Relaxed structures from a DFT study of the P vacancy at the In core of the 30° Shockley partial in InP (F-43m)

They can include metastable forms and reference structures, such as a clean host or a free molecule. Learned potentials proposed many of the starting structures, and made any amorphous part.

The defect in the perfect supercell (In288P287, charge +2, net moment 1 μB), relaxed in r2SCAN:
575
Lattice="21.7031 -20.4618 0 21.7031 20.4618 0 0 0 16.707" pbc="T T T"
P 21.703 -17.903 0
In 24.119 -17.051 0
P 16.881 -14.489 0
P 24.113 -14.494 0
In 19.294 -13.636 0.001
In 26.525 -13.645 0.001
P 12.058 -11.081 0
P 19.291 -11.082 0
P 26.521 -11.086 0
In 14.469 -10.227 0
In 21.701 -10.23 0
In 28.929 -10.241 0.005
P 14.469 -7.672 0
P 21.701 -7.673 0
P 28.928 -7.678 0.001
In 9.648 -6.82 0
In 16.879 -6.819 0
In 24.109 -6.821 0
In 31.333 -6.849 0.03
P 9.646 -4.263 0
P 16.879 -4.262 0
P 24.11 -4.264 0
P 38.583 -4.281 0.027
In 4.829 -3.41 0
In 12.058 -3.411 0
In 19.289 -3.409 0
In 26.512 -3.405 0.001
P 4.824 -0.853 0
P 12.057 -0.853 0
P 19.29 -0.852 0
P 26.518 -0.851 0.001
P 40.996 -0.85 0.002
In 0.012 0.005 0
In 7.237 -0.001 0
In 14.468 -0.003 0
In 21.699 0.001 0.001
In 28.917 0.014 0.01
In 36.192 0.024 0.032
P 7.234 2.557 0
P 14.469 2.557 0
P 21.702 2.558 0.001
P 28.934 2.564 0.001
P 36.173 2.567 0.001
In 9.646 3.405 0
In 16.879 3.406 0
In 24.111 3.412 0.001
In 31.34 3.421 0.001
In 38.59 3.422 0.005
P 9.644 5.967 0.001
P 16.881 5.968 0
P 24.115 5.968 0.001
P 31.35 5.972 0
In 12.056 6.808 0
In 19.295 6.812 0.001
In 26.525 6.823 0.001
In 33.76 6.827 0
P 12.055 9.377 0.003
P 19.298 9.374 0.003
P 26.528 9.379 0.001
In 14.47 10.203 0.002
In 21.712 10.225 0
In 28.94 10.232 0
P 14.483 12.799 0.023
P 21.71 12.785 0.002
P 28.939 12.788 0
In 24.125 13.64 0.001
P 24.116 16.198 0
In 19.324 17.06 0.004
In 33.624 -3.318 0.231
In 20.506 -17.044 2.09
P 20.498 -14.49 2.089
P 27.729 -14.497 2.089
In 15.677 -13.634 2.09
In 22.911 -13.64 2.089
P 15.675 -11.08 2.088
P 22.907 -11.083 2.088
P 30.137 -11.09 2.091
In 10.853 -10.228 2.088
In 18.086 -10.227 2.088
In 25.316 -10.234 2.09
P 10.852 -7.672 2.088
P 18.085 -7.672 2.088
P 25.316 -7.675 2.088
P 32.545 -7.689 2.103
In 13.264 -6.819 2.088
In 20.495 -6.819 2.088
In 27.721 -6.827 2.094
In 34.944 -6.849 2.112
P 6.029 -4.264 2.088
P 13.263 -4.262 2.088
P 20.496 -4.262 2.089
P 27.724 -4.268 2.086
P 34.993 -4.282 2.106
In 8.442 -3.411 2.088
In 15.674 -3.41 2.089
In 22.904 -3.409 2.09
In 30.118 -3.402 2.111
In 37.396 -3.379 2.113
P 1.207 -0.852 2.089
P 8.44 -0.853 2.088
P 15.674 -0.852 2.088
P 22.906 -0.852 2.09
P 30.141 -0.851 2.087
P 37.39 -0.837 2.104
In 3.623 0 2.088
In 10.852 -0.003 2.088
In 18.084 -0.001 2.089
In 25.311 0.004 2.092
In 32.54 0.02 2.11
In 39.81 0.016 2.097
P 3.617 2.557 2.088
P 10.851 2.557 2.088
P 18.085 2.558 2.089
P 25.319 2.559 2.09
P 32.558 2.566 2.086
P 39.793 2.566 2.091
In 6.029 3.406 2.089
In 13.262 3.405 2.088
In 20.496 3.408 2.09
In 27.725 3.417 2.092
In 34.969 3.423 2.094
P 13.262 5.967 2.089
P 20.499 5.967 2.09
P 27.732 5.97 2.09
P 34.968 5.973 2.088
In 8.436 6.81 2.09
In 15.674 6.812 2.088
In 22.91 6.818 2.09
In 30.142 6.824 2.089
P 15.678 9.38 2.092
P 22.912 9.377 2.09
P 30.145 9.379 2.089
In 10.843 10.207 2.097
In 18.095 10.221 2.089
In 25.325 10.23 2.089
P 18.092 12.785 2.094
P 25.324 12.787 2.09
In 20.51 13.635 2.089
In 27.737 13.641 2.089
P 20.499 16.195 2.094
In 22.919 17.054 2.088
P 21.705 -17.902 4.177
In 24.119 -17.05 4.177
P 16.882 -14.488 4.177
P 24.114 -14.494 4.177
In 19.294 -13.636 4.177
In 26.525 -13.645 4.178
P 12.058 -11.081 4.176
P 19.291 -11.081 4.177
P 26.522 -11.086 4.177
In 14.47 -10.227 4.177
In 21.702 -10.229 4.177
In 28.93 -10.24 4.18
P 14.469 -7.671 4.177
P 21.701 -7.672 4.177
P 28.93 -7.679 4.179
In 9.648 -6.82 4.177
In 16.88 -6.818 4.177
In 24.109 -6.821 4.178
In 31.333 -6.828 4.19
P 9.646 -4.263 4.177
P 16.88 -4.262 4.177
P 24.114 -4.264 4.176
P 31.348 -4.268 4.178
P 38.59 -4.265 4.181
In 4.827 -3.41 4.176
In 12.058 -3.411 4.177
In 19.29 -3.409 4.178
In 26.518 -3.408 4.181
In 33.747 -3.401 4.203
P 4.823 -0.854 4.176
P 12.057 -0.853 4.177
P 19.29 -0.851 4.178
P 26.525 -0.853 4.177
P 33.765 -0.85 4.178
P 41.001 -0.85 4.18
In 0.011 0.006 4.179
In 7.237 -0.002 4.176
In 14.468 -0.002 4.176
In 21.699 0 4.178
In 28.929 0.006 4.182
In 36.173 0.018 4.191
P 7.233 2.556 4.177
P 14.468 2.557 4.176
P 21.703 2.558 4.178
P 28.938 2.559 4.177
P 36.175 2.567 4.179
In 9.645 3.404 4.177
In 16.878 3.407 4.176
In 24.112 3.411 4.178
In 31.345 3.417 4.181
In 38.589 3.422 4.18
P 9.644 5.964 4.177
P 16.88 5.969 4.176
P 24.116 5.968 4.178
P 31.351 5.969 4.176
In 12.055 6.808 4.179
In 19.293 6.816 4.177
In 26.526 6.822 4.178
In 33.761 6.827 4.177
P 12.057 9.371 4.18
P 19.294 9.377 4.178
P 26.528 9.378 4.178
In 14.466 10.219 4.181
In 21.708 10.227 4.177
In 28.94 10.231 4.178
P 14.473 12.783 4.181
P 21.706 12.787 4.178
P 28.939 12.788 4.177
In 16.885 13.637 4.179
In 24.121 13.64 4.177
P 24.115 16.198 4.177
In 19.302 17.058 4.181
In 20.504 -17.045 6.265
P 20.498 -14.491 6.265
P 27.73 -14.496 6.265
In 15.677 -13.633 6.265
In 22.91 -13.64 6.265
P 15.675 -11.079 6.265
P 22.907 -11.083 6.265
P 30.139 -11.089 6.266
In 10.853 -10.228 6.265
In 18.087 -10.227 6.265
In 25.316 -10.234 6.265
P 10.853 -7.673 6.265
P 18.086 -7.671 6.265
P 25.315 -7.675 6.266
P 32.553 -7.681 6.266
In 13.264 -6.819 6.265
In 20.495 -6.819 6.265
In 27.72 -6.824 6.266
In 34.959 -6.832 6.265
P 6.028 -4.264 6.265
P 13.263 -4.262 6.265
P 20.498 -4.262 6.266
P 27.73 -4.266 6.266
P 34.978 -4.271 6.267
In 8.441 -3.411 6.265
In 15.674 -3.41 6.265
In 22.906 -3.409 6.266
In 30.132 -3.406 6.267
In 37.386 -3.4 6.265
P 1.21 -0.852 6.265
P 8.439 -0.854 6.265
P 15.673 -0.852 6.265
P 22.909 -0.852 6.266
P 30.143 -0.852 6.266
P 37.385 -0.848 6.266
In 3.624 0.001 6.265
In 10.851 -0.004 6.265
In 18.083 0 6.265
In 25.316 0.002 6.266
In 32.547 0.009 6.267
In 39.799 0.012 6.265
P 3.618 2.557 6.265
P 10.851 2.555 6.265
P 18.084 2.56 6.265
P 25.321 2.558 6.266
P 32.558 2.56 6.266
P 39.793 2.564 6.265
In 6.03 3.407 6.265
In 13.262 3.403 6.265
In 20.495 3.409 6.266
In 27.729 3.413 6.266
In 34.966 3.424 6.266
P 13.263 5.964 6.265
P 20.498 5.968 6.265
P 27.733 5.968 6.266
P 34.968 5.975 6.265
In 8.437 6.812 6.265
In 15.673 6.813 6.265
In 22.909 6.819 6.265
In 30.143 6.822 6.266
P 15.677 9.375 6.265
P 22.911 9.377 6.265
P 30.145 9.377 6.265
In 10.844 10.218 6.266
In 18.089 10.225 6.265
In 25.323 10.231 6.265
P 18.088 12.787 6.265
P 25.322 12.788 6.265
In 20.504 13.64 6.265
In 27.735 13.641 6.265
P 20.501 16.198 6.265
In 22.916 17.054 6.265
In 31.333 -6.828 8.342
P 38.59 -4.266 8.348
In 33.748 -3.401 8.334
In 36.173 0.018 8.342
In 14.466 10.218 8.349
P 14.473 12.783 8.348
In 19.302 17.058 8.349
P 21.705 -17.902 8.353
In 24.119 -17.05 8.353
P 16.882 -14.488 8.353
P 24.114 -14.494 8.353
In 19.294 -13.636 8.353
In 26.525 -13.645 8.353
P 12.058 -11.081 8.354
P 19.291 -11.081 8.354
P 26.522 -11.086 8.353
In 14.47 -10.227 8.353
In 21.702 -10.229 8.353
In 28.93 -10.239 8.351
P 14.469 -7.671 8.354
P 21.701 -7.672 8.354
P 28.931 -7.679 8.352
In 9.648 -6.82 8.353
In 16.88 -6.818 8.354
In 24.109 -6.821 8.353
P 9.646 -4.263 8.353
P 16.88 -4.262 8.353
P 24.114 -4.264 8.355
P 31.349 -4.268 8.354
In 4.827 -3.41 8.354
In 12.057 -3.411 8.354
In 19.29 -3.409 8.353
In 26.52 -3.408 8.352
P 4.823 -0.853 8.354
P 12.057 -0.853 8.354
P 19.29 -0.851 8.353
P 26.525 -0.853 8.355
P 33.765 -0.851 8.354
P 41.001 -0.85 8.35
In 0.011 0.006 8.352
In 7.237 -0.002 8.354
In 14.468 -0.002 8.354
In 21.699 0.001 8.353
In 28.929 0.006 8.351
P 7.233 2.556 8.354
P 14.468 2.557 8.354
P 21.703 2.558 8.353
P 28.938 2.559 8.355
P 36.175 2.567 8.352
In 9.645 3.404 8.353
In 16.878 3.407 8.354
In 24.112 3.411 8.353
In 31.345 3.415 8.352
In 38.589 3.421 8.351
P 9.644 5.964 8.353
P 16.88 5.969 8.354
P 24.116 5.968 8.353
P 31.351 5.968 8.355
In 12.055 6.808 8.352
In 19.293 6.816 8.354
In 26.526 6.822 8.353
In 33.761 6.827 8.354
P 12.056 9.371 8.351
P 19.294 9.377 8.352
P 26.528 9.378 8.353
In 21.708 10.227 8.353
In 28.94 10.232 8.353
P 21.706 12.787 8.352
P 28.939 12.788 8.353
In 16.885 13.637 8.351
In 24.121 13.64 8.353
P 24.115 16.198 8.353
In 20.506 -17.044 10.44
P 20.498 -14.49 10.441
P 27.729 -14.497 10.442
In 15.677 -13.634 10.441
In 22.911 -13.64 10.441
P 15.675 -11.08 10.442
P 22.907 -11.083 10.442
P 30.137 -11.09 10.44
In 10.853 -10.228 10.442
In 18.086 -10.227 10.442
In 25.316 -10.234 10.441
P 10.852 -7.672 10.442
P 18.085 -7.672 10.442
P 25.316 -7.675 10.442
P 32.545 -7.688 10.429
In 13.264 -6.819 10.442
In 20.495 -6.819 10.442
In 27.721 -6.827 10.437
In 34.945 -6.847 10.417
P 6.029 -4.264 10.442
P 13.263 -4.262 10.442
P 20.496 -4.262 10.442
P 27.727 -4.268 10.446
P 34.993 -4.282 10.428
In 8.442 -3.411 10.442
In 15.674 -3.41 10.442
In 22.904 -3.409 10.441
In 30.123 -3.403 10.423
In 37.395 -3.38 10.416
P 1.207 -0.852 10.442
P 8.44 -0.853 10.442
P 15.674 -0.852 10.442
P 22.906 -0.852 10.442
P 30.142 -0.851 10.445
P 37.389 -0.838 10.428
In 3.623 0 10.442
In 10.852 -0.003 10.442
In 18.084 -0.001 10.442
In 25.311 0.004 10.44
In 32.541 0.015 10.425
In 39.809 0.016 10.434
P 3.617 2.557 10.442
P 10.851 2.557 10.442
P 18.085 2.558 10.442
P 25.319 2.559 10.442
P 32.558 2.563 10.447
P 39.793 2.566 10.44
In 6.029 3.406 10.442
In 13.262 3.404 10.442
In 20.496 3.408 10.441
In 27.725 3.417 10.44
In 34.969 3.423 10.437
P 13.262 5.967 10.442
P 20.499 5.967 10.441
P 27.732 5.97 10.442
P 34.968 5.973 10.442
In 8.436 6.81 10.44
In 15.674 6.811 10.443
In 22.91 6.819 10.441
In 30.142 6.824 10.441
P 15.678 9.379 10.438
P 22.912 9.377 10.441
P 30.145 9.379 10.442
In 10.843 10.208 10.434
In 18.095 10.221 10.441
In 25.325 10.23 10.441
P 18.093 12.784 10.436
P 25.324 12.787 10.441
In 20.51 13.635 10.441
In 27.737 13.641 10.441
P 20.5 16.194 10.436
In 22.919 17.054 10.442
In 33.647 -3.334 12.333
P 21.703 -17.903 12.53
In 24.119 -17.051 12.53
P 16.881 -14.489 12.53
P 24.113 -14.494 12.53
In 19.294 -13.636 12.529
In 26.525 -13.645 12.53
P 12.058 -11.081 12.531
P 19.291 -11.082 12.53
P 26.521 -11.086 12.53
In 14.469 -10.227 12.53
In 21.701 -10.23 12.53
In 28.929 -10.241 12.526
P 14.469 -7.672 12.53
P 21.701 -7.673 12.531
P 28.928 -7.678 12.53
In 9.648 -6.82 12.53
In 16.879 -6.819 12.53
In 24.109 -6.821 12.53
In 31.332 -6.847 12.502
P 9.646 -4.263 12.53
P 16.879 -4.262 12.53
P 24.11 -4.264 12.531
P 31.326 -4.282 12.547
P 38.586 -4.282 12.5
In 4.829 -3.41 12.53
In 12.058 -3.411 12.53
In 19.289 -3.409 12.53
In 26.513 -3.405 12.53
P 4.824 -0.853 12.53
P 12.057 -0.853 12.53
P 19.29 -0.852 12.53
P 26.518 -0.851 12.53
P 40.996 -0.85 12.528
P 33.771 -0.83 12.548
In 0.012 0.005 12.53
In 7.237 -0.001 12.53
In 14.468 -0.003 12.53
In 21.699 0.001 12.53
In 28.917 0.014 12.522
In 36.19 0.024 12.5
P 7.234 2.557 12.53
P 14.469 2.557 12.53
P 21.702 2.558 12.53
P 28.934 2.564 12.53
P 36.174 2.567 12.53
In 9.646 3.405 12.53
In 16.879 3.406 12.531
In 24.111 3.412 12.53
In 31.341 3.42 12.53
In 38.59 3.422 12.525
P 9.644 5.967 12.53
P 16.881 5.968 12.53
P 24.115 5.968 12.53
P 31.35 5.972 12.531
In 12.056 6.808 12.53
In 19.295 6.812 12.53
In 26.525 6.823 12.53
In 33.76 6.827 12.53
P 12.055 9.377 12.528
P 19.298 9.373 12.528
P 26.528 9.379 12.53
In 14.47 10.201 12.527
In 21.712 10.225 12.53
In 28.94 10.232 12.53
P 14.485 12.796 12.504
P 21.711 12.785 12.528
P 28.939 12.789 12.53
In 16.915 13.614 12.535
In 24.125 13.64 12.529
P 24.116 16.198 12.53
In 19.325 17.06 12.525
In 20.505 -17.047 14.619
P 20.496 -14.493 14.619
P 27.731 -14.493 14.619
In 15.676 -13.635 14.619
In 22.909 -13.641 14.619
P 15.674 -11.081 14.619
P 22.906 -11.084 14.619
P 30.136 -11.083 14.619
In 10.853 -10.228 14.619
In 18.086 -10.228 14.619
In 25.316 -10.234 14.619
P 10.852 -7.672 14.619
P 18.085 -7.672 14.619
P 25.317 -7.675 14.619
P 32.525 -7.665 14.619
In 34.965 -7.047 14.615
In 13.264 -6.819 14.619
In 20.494 -6.819 14.619
In 27.721 -6.824 14.619
P 6.03 -4.264 14.619
P 13.263 -4.262 14.619
P 20.495 -4.262 14.619
P 27.722 -4.266 14.619
In 8.443 -3.411 14.619
In 15.674 -3.41 14.619
In 22.902 -3.409 14.619
In 30.108 -3.381 14.617
In 37.627 -3.324 14.615
P 1.208 -0.852 14.619
P 8.44 -0.853 14.619
P 15.674 -0.852 14.619
P 22.905 -0.852 14.619
P 30.124 -0.839 14.62
P 37.361 -0.825 14.619
In 3.624 0.002 14.619
In 10.852 -0.003 14.619
In 18.084 -0.001 14.619
In 25.31 0.005 14.619
In 32.516 0.022 14.617
In 39.817 0.018 14.619
P 3.618 2.558 14.619
P 10.851 2.557 14.619
P 18.086 2.558 14.619
P 25.317 2.56 14.619
P 32.554 2.566 14.619
P 39.786 2.566 14.619
In 6.031 3.408 14.619
In 13.263 3.404 14.619
In 20.497 3.408 14.619
In 27.724 3.417 14.619
In 34.966 3.421 14.619
P 13.263 5.967 14.619
P 20.499 5.967 14.619
P 27.731 5.971 14.619
P 34.967 5.971 14.619
In 8.439 6.812 14.619
In 15.675 6.809 14.619
In 22.911 6.818 14.619
In 30.141 6.826 14.619
P 15.678 9.378 14.619
P 22.913 9.376 14.619
P 30.144 9.38 14.619
In 10.846 10.201 14.619
In 18.099 10.209 14.619
In 25.325 10.23 14.619
P 18.106 12.775 14.619
P 25.324 12.788 14.619
In 20.523 13.636 14.619
In 27.737 13.641 14.619
P 20.5 16.196 14.619
In 22.922 17.055 14.619
P 31.32 -4.283 16.693
P 33.77 -0.823 16.692
In 16.915 13.615 16.702
